| Crystal | Symmetry | System | Functional | Remark | Result |
|---|---|---|---|---|---|
| cubic SnFeRuZr | F-43m, no. 216 | (110) face, 8.9 Å film | HSE06 | doubtful: this k-mesh is coarse for a metal | work function 4.07 eV |
| NiAuSn3 | P21/c | (100) surface, 13.1 Å film | HSE06 | doubtful | N(E) within ~0.2 eV of E_F 0.350 states/eV per atom |
| Co3Ti | - | thin film exposing the (0001) face, about 8 Å thick, with Ta for the outermost Ti | PBEsol+DMFT | - | largest paramagnetic-state d-shell local moment at long times 0.537 μ_B; maximum instantaneous local moment of a d shell 1.617 μ_B; quasiparticle mass renormalization 1.719 |
| tetragonal Al3NiPtCo | P4/mmm, no. 123 | Li_Ni, 1 in 8 | r2SCAN | - | substitution energy E_sub 1.00 eV |
| orthorhombic In2Ag5Au | Pbam, no. 55 | neutral In_Ag (site 2 of 3), 32-atom cell, from the pure elements | HSE06 | doubtful: it includes the strain energy of another functional's geometry | energy of formation 0.32 eV |
| Sc2Au4ZnGa | R-3m | (10-10) surface, 4.0 Å film | PET-OMAD-S (machine-learned potential) | - | γ_surf 1.25 J m-2 |
| stannite SnZnCu2S4 | - | Cr_Zn, 1 in 5 | r2SCAN | - | M_tot per cell 4 μ_B; maximum site-projected spin moment 3.439 μ_B |
| tetragonal IrRb4O4 | I4/m, no. 87 | (100) face, 8.2 Å film | PBEsol | not the ground state | magnetization M 0.33 Bohr magnetons per atom |